Computed values

According to HSEsol, a Cu dopant on a Sn site (CuSn) in cassiterite (SnO₂) (in its lowest form at each charge) (remark: the spin is unsure; not checked against measurements) has a relaxation volume (charge 0) of -4.4 Å³.
According to DD-r²SCAN, a N dopant on an O site (NO) in monoclinic ZrO₂ (in its lowest form at each charge) (remark: not checked against measurements) has a relaxation volume (charge +2, Fermi level at the valence band top) of 2.9 Å³ and a relaxation volume (charge +2, Fermi level at the conduction band bottom) of 3.5 Å³.